GaAuMg (P6̄2m)
functional: DFT (PBEsol)
theoretical density: 9.22 g/cm^3
density of states at the Fermi level: 0.28 per eV per atom

Ca₃AsN (Imma)
functional: DFT (r2SCAN)
electronic part of the relative permittivity (εel): 7.49

BiCdO3 (R3), gap: HSE06, wavelength: 589, thickness: 500
functional: r2SCAN with independent particles and HSE06's gap
high-frequency dielectric constant ε∞ in the independent-particle approximation: 6.61

PbSr₂Se₃ (P3̄m1)
functional: r2SCAN+rVV10
ΔEf: -1.80 eV atom⁻¹

Ru₂CaSi₂ (I4/mmm)
functional: DFT (PBEsol)
e-ph-limited resistivity at 300 K, minimised over current direction: 14.60 micro-ohm cm
ρ_max/ρ_min over crystal directions: 2.83
phonon-limited electrical resistivity at 77 K from the Ziman formula: 2.32 micro-ohm cm
phonon-limited TCR at 300 K: 0.39 % per K
Drude transport lifetime τtr at T = 300 K: 30.2 fs
plasma frequency (PBEsol): 2.95 eV

Li₃SiO₃F (Cmc2₁)
functional: DD-r2SCANH
offset of the lowest direct gap above the band gap computed with DD-r²SCANH: 0.19 eV

CuAuS (Cmcm)
functional: hybrid DFT (HSE06)
calculated band gap: 0.83 eV

Ag₂YLiP₂ (P3̄m1)
functional: r2SCAN+rVV10
theoretical density: 5.95 g/cm^3
decomposition energy ΔEd (compound minus competing phases): 90 meV/atom
E_coh: 3.97 eV atom⁻¹